Computed values

Calculations on fluorine-site oxygen in Tl₂GeF₆ (Fm3̄m) (1 in every 24 substituted) with PBEsol yield a substitution energy E_sub of 3.5 eV.